Computed values

tetragonal Rb2KVOF5 (I4mm)
functional: r2SCAN
maximum atom-resolved spin moment: 0.760 μB